- CaZn(11$\bar{2}$0) [R$\bar{3}$m], film 6.5 angstroms in thickness: DFT (r2SCAN) surface energy γ 0.78 J/m^2
- TaMo2N3 [P-31m], (10-10) surface, 4.3 Å film: DFT (PBEsol) surface energy γ 2.89 J/m^2
- Ag$_{3}$Al(11$\bar{2}$0) [P$\bar{6}$m2], film 7.2 angstroms in thickness: EAM (force field) surface energy γ 1.09 J/m^2
- VW$_{2}$GeSi$_{5}$(100) [Fmm2], film 6.8 angstroms in thickness: DFT (PBEsol) surface energy γ 2.38 J/m^2
- LaPdIn(10$\bar{1}$0) [P$\bar{6}$2m], film 6.6 angstroms in thickness: hybrid DFT (HSE06) (remark: doubtful: it includes the strain energy of another functional's geometry) surface energy γ 1.08 J/m^2
- Hf$_{6}$In$_{2}$N(0001) [P$\bar{3}$m1], film 5.1 angstroms in thickness: r2SCAN+SOC (remark: doubtful: it includes the strain energy of another functional's geometry) surface energy γ 1.83 J/m^2
- Ir$_{2}$CoPt(110) [P4mm], film 7.6 angstroms in thickness: DFT (LDA) (remark: doubtful: it includes the strain energy of another functional's geometry) surface energy γ 3.15 J/m^2
- GaAl$_{3}$As$_{2}$Sb$_{2}$(11$\bar{2}$0) [P3m1], film 6.3 angstroms in thickness: DFT (LDA) (remark: doubtful: it includes the strain energy of another functional's geometry) surface energy γ 0.71 J/m^2
- Heusler MgNi$_{2}$Sb(110), film 10.8 angstroms in thickness: r2SCAN+rVV10 surface energy γ 1.06 J/m^2
- InAl4P3Sb2 [R3m], (11-20) surface, 6.2 Å film: SOGGA (remark: doubtful: it includes the strain energy of another functional's geometry) surface energy γ 0.72 J/m^2
- Ni2MoGe3 [Pmc21], (010) surface, 8.8 Å film: DFT (PBEsol) surface energy γ 2.50 J/m^2
- NiCuAl [I4mm], (110) surface, 4.1 Å film: DFT (r2SCAN) surface energy γ 1.64 J/m^2
- Hg$_{2}$STe(110) [I$\bar{4}$2d], film 6.6 angstroms in thickness: DFT (r2SCAN) surface energy γ 0.21 J/m^2
- Ru5Ni [R32], (10-10) surface, 6.6 Å film: DFT (PBEsol) surface energy γ 3.53 J/m^2
- SrGaSiH(11$\bar{2}$0) [P3m1], film 8.3 angstroms in thickness: PET-MAD-S 1.6 (machine-learned potential) surface energy γ 0.90 J/m^2
- YZrZn$_{2}$(110) [Fm$\bar{3}$m], film 9.6 angstroms in thickness: PET-MAD-S 1.6 (machine-learned potential) surface energy γ 1.36 J/m^2
- RbZnP(11$\bar{2}$0) [P$\bar{6}$m2], film 6.1 angstroms in thickness: hybrid DFT (HSE06) surface energy γ 0.45 J/m^2
- CaMnSb$_{2}$(101) [P4/nmm], film 4.0 angstroms in thickness: TM (remark: not the ground state; doubtful: it includes the strain energy of another functional's geometry) surface energy γ 0.78 J/m^2
- InPd$_{4}$Sb$_{3}$(100) [Imm2], film 8.1 angstroms in thickness: PET-MAD-S 1.6 (machine-learned potential) surface energy γ 0.88 J/m^2
- MoNi2Si2 [P4/mbm], (100) surface, 10.1 Å film: MACE-MPA-0 (machine-learned potential) surface energy γ 2.26 J/m^2
- MgNi$_{4}$P$_{2}$(11$\bar{2}$0) [R$\bar{3}$m], film 9.4 angstroms in thickness: r2SCAN+rVV10 surface energy γ 1.76 J/m^2
- Y$_{4}$CS$_{3}$(100) [I4/mmm], film 5.4 angstroms in thickness: r2SCAN+D3(BJ) surface energy γ 0.90 J/m^2
- Hf$_{2}$TiN$_{3}$(100) [P2$_{1}$/m], film 5.4 angstroms in thickness: PET-OMAD-S (machine-learned potential) surface energy γ 2.88 J/m^2
- Ca$_{2}$In(010) [Pnma], film 10.6 angstroms in thickness: DFT (r2SCAN) (remark: doubtful: it includes the strain energy of another functional's geometry) surface energy γ 0.69 J/m^2
- ZrGe2O6 [P-31m], (10-11) surface, 12.4 Å film: SevenNet-0 (machine-learned potential) surface energy γ 0.96 J/m^2
- Ag$_{2}$CuAl$_{2}$(11$\bar{2}$0) [R3m], film 7.1 angstroms in thickness: SevenNet-l3i5 (machine-learned potential) surface energy γ 0.93 J/m^2
- Fe$_{2}$Zr$_{3}$Si$_{4}$(010) [C2/m], film 5.8 angstroms in thickness: SevenNet-0 (machine-learned potential) surface energy γ 2.01 J/m^2
- Fe$_{3}$Ni$_{8}$(001) [C2/m], film 8.6 angstroms in thickness: SevenNet-0 (machine-learned potential) surface energy γ 2.36 J/m^2
- Hf2Au3Cu [P4mm], (110) surface, 9.8 Å film: r2SCAN+rVV10 surface energy γ 1.53 J/m^2
- Hf$_{3}$TiAs$_{4}$(11$\bar{2}$0) [P3m1], film 5.6 angstroms in thickness: hybrid DFT (HSE06) (remark: doubtful: it includes the strain energy of another functional's geometry) surface energy γ 1.56 J/m^2
- PtAs(10$\bar{1}$0) [P6$_{3}$/mmc], film 10.1 angstroms in thickness: DFT (PBEsol) surface energy γ 0.73 J/m^2
- Tl$_{2}$PdClBr$_{3}$(010) [Amm2], film 15.2 angstroms in thickness: DFT (r2SCAN) surface energy γ 0.19 J/m^2